DFT results

With r2SCAN+rVV10, we obtain for polar orthorhombic (Pca21) Hf0.5Zr0.5O2 with Ge on 3.12% of the cation sites and Ce on 3.12% of the cation sites (stress-free, one quasi-random Hf15Zr15GeCeO64 cell) an effective coordination number of Ce of 6.7, a mean bond length of Ce of 2.260 Å, an effective coordination number of O of 3.3 and a mean bond length of O of 2.129 Å.